DFT results

crystal & case & method & remark & result \\
\hline
Pd(111) bearing 1.0 terrace Br per nm² & etch step *PdBr + *Br → PdBr2(g) (the Pd is an adatom, and takes Br from the terrace), 1.05 nm² surface cell & r²SCAN+rVV10 & not checked against measurements; another form of the site takes a further ligand with no barrier; r2SCAN+rVV10's magnetism here may be an artefact & reaction energy to the adsorbed products, before desorption -0.12 eV; reaction energy with the product kept adsorbed in its lowest-energy geometry found -0.34 eV \\
*CHC(CF$_{3}$)O + *O → *CC(CF$_{3}$)O + *OH on Rh(100) & - & rev-vdW-DF2 & not checked against measurements & reaction energy with each species adsorbed separately 0.21 eV \\
BOC(CH$_{3}$)(CHC(CH$_{3}$)(O))_ad → acac_ad + B_ad on iridium (100) & acac: acetylacetonate & RPBE//rev-vdW-DF2 & not checked against measurements & reaction energy with each species adsorbed separately 0.15 eV \\
($\bar{1}$11) surface of monoclinic HfO$_{2}$, hydroxylated with 2.3 terminal and 2.3 bridging OH per nm² & reaction O-H* + O-SiH(NMe2)2* → (O)2SiH(NMe2)* + HNMe2 (later ligand exchange; following O-H* + SiH(NMe2)3 → O-SiH(NMe2)2* + HNMe2; the grafted Si is bonded to one O of the surface), 1.31 nm² supercell & RPBE//r²SCAN+rVV10 & not checked against measurements & best-site reaction energy to the separated products -0.54 eV \\
the reaction Al(CH2CHCH2)(CH3)2* → Al(CH3)2* + CH2CHCH2* on Al-terminated Ni2Al3(10-11) & - & optB88-vdW//rev-vdW-DF2 & this method puts whole depositions too far uphill & reaction energy with each species adsorbed separately -0.32 eV \\
reaction Ti(N(CH3)2)2Cl2* → Ti(N(CH3)2)Cl2* + N(CH3)2* on Si/Ti-terminated C54-TiSi2(131) (axes a < b < c) & - & RPBE//rev-vdW-DF2 & this method puts whole depositions too far uphill & reaction energy with each species adsorbed separately -1.30 eV \\
SiBrCl* → SiBr* + Cl* on the Mo/Si-terminated (110) surface of tetragonal MoSi$_{2}$ & - & RPBE//rev-vdW-DF2 & not checked against measurements & reaction energy with each species adsorbed separately -0.14 eV \\
the reaction Al(C2H5)2* + CuCl* → Al(C2H5)2Cl* + Cu* on Al/Cu-terminated θ-CuAl2(101) & - & rev-vdW-DF2 & this method puts whole depositions too far uphill & reaction energy with each species adsorbed separately -0.32 eV \\
B/P co-doped amorphous silica (3 B and 2 P per 14 Si, Si$_{28}$B$_{6}$P$_{4}$O$_{75}$ supercell) & reaction P=O + H2 → P(H)-OH of one molecule with one P=O bond, at a representative 1.45 Å P=O bond, attack at the P of the PO₄ unit with bonds of 1.45, 1.56, 1.56 and 1.58 Å, double-bond O linked to 1 P & r²SCAN+rVV10 & this method missed its lab check on reaction energies; the glass is a bond-switching model & reaction energy ΔE referenced to the isolated molecule and the bare glass, negative if favorable 0.72 eV \\
reaction HfCpCl* → HfCl* + (Cp)* on Hf/N-terminated HfN(100) & - & r²SCAN+rVV10//rev-vdW-DF2 & this method puts whole depositions too far uphill & reaction energy with each species adsorbed separately 1.20 eV \\
a-SnO$_{2}$ & reaction Sn-O + H2O → Sn-OH + H-O of one molecule with one Sn-O bond, for cleavage of one 1.93 Å bond selected for a low transition-state energy, where the attacked Sn has 5 O neighbors and the departing O has 2 Sn neighbors, with an Sn–O–Sn angle of 128° & rev-vdW-DF2 on r²SCAN+rVV10 geometries & the same calculation in r2SCAN+rVV10 missed its lab check on reaction energies; a learned potential made the glass; other bonds change too; the search is unsure in glasses with a metal; the attacked bond doesn't fully break & reaction energy ΔE referenced to the isolated molecule and the bare glass, negative if favorable -1.13 eV \\
surface reaction SiF$_{3}$CH$_{3}$_ads → SiF$_{2}$CH$_{3}$_ads + F_ads on NiSi(010) terminated by both Ni and Si atoms (axis convention b < a < c) & - & r²SCAN+rVV10//rev-vdW-DF2 & not checked against measurements & reaction energy with each species adsorbed separately -0.77 eV \\
Si$_{32}$P$_{4}$O$_{74}$ model of phosphosilicate glass with one phosphorus atom per eight silicon atoms & reaction Si-O + CH3OH → Si-OCH3 + H-O of one molecule with one Si-O bond, attack on Si bonded to 4 O, cleaving one typical 1.61 Å bond to O that bridges 2 Si at 132° & r²SCAN on r²SCAN+rVV10 geometries & the same calculation in r2SCAN+rVV10 missed its lab check on reaction energies; the glass is a bond-switching model & reaction energy ΔE referenced to the isolated molecule and the bare glass, negative if favorable 1.07 eV \\
reaction ZrCpCl* → Zr(Cp)* + Cl* on Si-terminated ZrSi2(021) (axes c < a < b) & - & RPBE//rev-vdW-DF2 & this method puts whole depositions too far uphill & reaction energy with each species adsorbed separately -0.24 eV \\
β-Si3N4(0001) with 6.0 NH2 and 6.0 NH per nm² & reaction Ta-N-H* + Ti(NMe2)4 → Ta-N-Ti(NMe2)3* + HNMe2 (next cycle's ligand exchange; following N-H* + TaCl5 → N-TaCl4* + HCl and then N-TaCl4* + NH3 → N-TaCl3(NH2)* + HCl and then N-TaCl3(NH2)* + NH3 → N-TaCl2(NH2)2* + HCl and then N-TaCl2(NH2)2* + NH3 → N-TaCl(NH2)3* + HCl and then N-TaCl(NH2)3* + NH3 → N-Ta(NH2)4* + HCl; the grafted Ta is bonded to one NH of the surface), 1.50 nm² cell & RPBE//r²SCAN+rVV10 & not checked against measurements; other bonds change too & reaction energy from separated reactants to separated products 0.81 eV; energy of reaction with all products still adsorbed, relative to the isolated reactants 1.23 eV; E$_{des}$ of the gas-phase product -0.42 eV \\
a-LaAlO$_{3}$ & reaction Al-O + H2 → Al-H + H-O of one molecule with one Al-O bond, min. found across such bonds & r²SCAN+rVV10 & this method missed its lab check on reaction energies; a learned potential made the glass; the search is unsure in glasses with a metal; the attacked bond doesn't fully break & reaction energy ΔE referenced to the isolated molecule and the bare glass, negative if favorable -0.04 eV \\
elementary step Al(N(CH$_{3}$)$_{2}$)Cl* → AlCl* + N(CH$_{3}$)$_{2}$* on Al-terminated D0_23 ZrAl$_{3}$(110) & - & optB88-vdW//rev-vdW-DF2 & this method puts whole depositions too far uphill & reaction energy with each species adsorbed separately 0.21 eV \\
HCOOH* → CHOH* + O* step on ruthenium(0001) carrying 1.3 preadsorbed 1,3-cyclohexadiene (chd) molecules per nm² & 1.59 nm² cell, chd: 1,3-cyclohexadiene & rev-vdW-DF2 & not checked against measurements; an adsorbed state may be short-lived; the search may have missed a lower arrangement of the layer & reaction energy with each species adsorbed separately -0.66 eV \\
the reaction CH3C(O)CHCHCHCH* + O* → CH2C(O)CHCHCHCH* + OH* on Pt(111) & - & rev-vdW-DF2 & not checked against measurements & reaction energy with each species adsorbed separately -0.08 eV \\
dissociation of Al(N(CH$_{3}$)$_{2}$)F* into AlF* and N(CH$_{3}$)$_{2}$* on Al/Ru-terminated RuAl(110) & - & r²SCAN+rVV10//rev-vdW-DF2 & this method puts whole depositions too far uphill; the slab's lower magnetic state isn't used & reaction energy with each species adsorbed separately 0.26 eV \\
α-cristobalite SiO2(101) with 4.9 single silanols per nm² & reaction O-SiHCl2* + OH → O-SiHCl(OH)* + Cl (ligand's substitution by a radical; following O-H* + SiHCl3 → O-SiHCl2* + HCl; the grafted Si is bonded to one O of the surface), 1.63 nm² cell & HSE06-D3(BJ)//r²SCAN+rVV10 & not checked against measurements & reaction energy from separated reactants to separated products -1.06 eV; E(adsorbed products) − E(separated reactants), before desorption -1.03 eV; desorption energy of the gas-phase product -0.02 eV \\
otherwise clean Si$_{0.5}$Ge$_{0.5}$(001)-(2×1) coherently strained to Si (−2.0% strain) & reaction GeH2* → GeH* + H* (decomposition of an adsorbed fragment; the group's H moves to a surface Si atom that is two bonds from its site) bridging the two atoms of one dimer (Si and Si), 2.36 nm² surface cell & HSE06-D3(BJ)//r²SCAN+rVV10 & not checked against measurements; one random arrangement of the alloy; the path was followed in a higher electronic state & reaction energy, E(products) − E(reactants) -0.24 eV \\
a-HfSiO$_{4}$ & reaction Hf-O + H2S → Hf-SH + H-O of one molecule with one Hf-O bond, averaged over 3 representative bonds & r²SCAN on r²SCAN+rVV10 geometries & the same calculation in r2SCAN+rVV10 missed its lab check on reaction energies; a learned potential made the glass; the search is unsure in glasses with a metal; many such bonds gave no path; at some sites the attacked bond doesn't fully break; at some sites it includes a lasting rearrangement of the glass & reaction energy ΔE referenced to the isolated molecule and the bare glass, negative if favorable 1.21 eV \\
SiH$_{3}$CH$_{3}$* → CH$_{3}$* + SiH$_{3}$* step on Si-terminated tetragonal-phase WSi$_{2}$(112) at an W pre-coverage of 18.5 nm⁻² & surface cell area 1.24 nm² & RPBE//rev-vdW-DF2 & not checked against measurements; an adsorbed state may be short-lived; it may split as it lands; the layer is metastable & reaction energy with each species adsorbed separately -0.71 eV \\